Simulation summary

Crystal	Symmetry	System	Theory	Remark	Result	expt.
tetragonal Cd2Mg5O7	I4/mmm, No. 139	-	DFT (PBE)	-	hole effective mass mh* harmonically averaged over directions 0.684 m_e	-
orthorhombic Ge2O6ScTa	Pmm2, No. 25	-	DFT (PBEsol)	-	hole effective mass mh* harmonically averaged over directions 0.770 m_e	-
Cs2Se3	Cmc21	-	DFT (r2SCAN)	-	hole effective mass mh* harmonically averaged over directions 2.455 m_e	-
rhombohedral ordered LiTa0.5Nb0.5O3	R3, No. 146	(10-10) plane strained biaxially by +2.25%	RPBE	doubtful	hole effective mass mh* harmonically averaged over directions 2.034 m_e	-
tetragonal BaO6SnSrZr	P4/nmm, No. 129	-	DFT (PBEsol)	doubtful	hole effective mass mh* harmonically averaged over directions 1.196 m_e	-
triclinic Al5GaO12W	P1, No. 1	-	DFT (PBE)	doubtful	hole effective mass mh* harmonically averaged over directions 1.138 m_e	-
monoclinic Ca2O5Te	C2/c, No. 15	-	DFT (PBEsol)	doubtful	hole effective mass mh* harmonically averaged over directions 2.463 m_e	-
monoclinic GaS10Sb4V	Cm, No. 8	-	DFT (PBE)	-	hole effective mass mh* harmonically averaged over directions 0.548 m_e	-
monoclinic yttrium tantalate	P2_1, No. 4	(001) plane strained biaxially by +0.8%	DFT (PBEsol)	-	hole effective mass mh* harmonically averaged over directions 2.027 m_e; strain energy 1.528 meV atom⁻¹; mean in-plane normal stress in the tension-positive convention 2.832 GPa	-
monoclinic ordered Sc0.6In0.2Al0.2N	Cm, No. 8	-	DFT (r2SCAN)	-	hole effective mass mh* harmonically averaged over directions 0.534 m_e	-
monoclinic ordered Mg0.5Zn0.5WO4	P2, No. 3	uniaxial [001] strain of -2.4%	DFT (PBE)	-	hole effective mass mh* harmonically averaged over directions 2.213 m_e	-
monoclinic Lu4O3Se3	Cm, No. 8	-	revPBE+D3(BJ)	-	hole effective mass mh* harmonically averaged over directions 0.459 m_e	-
monoclinic N8Si5Zr	Pm, No. 6	-	AM05	-	hole effective mass mh* harmonically averaged over directions 1.136 m_e	-
hexagonal ordered Sn0.5Si0.5C	P6_3mc, No. 186	-	DFT (r2SCAN)	-	hole effective mass mh* harmonically averaged over directions 0.503 m_e	-
monoclinic B3N2P	Cm, No. 8	uniaxial [010] strain of -2.4%	DFT (PBEsol)	doubtful	hole effective mass mh* harmonically averaged over directions 0.355 m_e	-
hexagonal diamond Si	P63/mmc	+3% biaxial strain in the (0001) plane	SCC-DFTB (tight binding)	-	hole effective mass mh* harmonically averaged over directions 0.165 m_e; strain energy 24.58 meV atom⁻¹; mean in-plane normal stress in the tension-positive convention 6.178 GPa	unstrained Si (Fd-3m): hole mass 0.49 m_e (300 K)
low cristobalite (silica)	-	uniaxial [100] strain of +2.4%	DFT (PBEsol)	-	hole effective mass mh* harmonically averaged over directions 1.697 m_e; strain energy 0.880 meV atom⁻¹; longitudinal stress in uniaxial tension (+) or compression (−) 1.151 GPa	-
LiInS2	P3m1	-	DFT-LDA	-	hole effective mass mh* harmonically averaged over directions 0.731 m_e	-
trigonal tin nitride	P31c, No. 159	-	PBE+D3	doubtful	hole effective mass mh* harmonically averaged over directions 1.496 m_e	-
tetragonal Al2LaO6Y	I-42m, No. 121	-	DFT (PBE)	-	hole effective mass mh* harmonically averaged over directions 1.062 m_e	-
cubic BiLi5O	F-43m, No. 216	at 4 GPa	PBE+D3(BJ)	-	hole effective mass mh* harmonically averaged over directions 0.166 m_e	-
hexagonal ordered W0.5Mo0.5S2	P-6m2, No. 187	-	DFT-LDA	-	hole effective mass mh* harmonically averaged over directions 0.707 m_e	-
orthorhombic InN6Sc5	Cmmm, No. 65	(100) plane strained biaxially by +2%	AM05	-	hole effective mass mh* harmonically averaged over directions 0.334 m_e	-
tetragonal Ba2HfO6Pb	P4/mmm, No. 123	-	DFT (PBE)	doubtful	hole effective mass mh* harmonically averaged over directions 1.198 m_e	-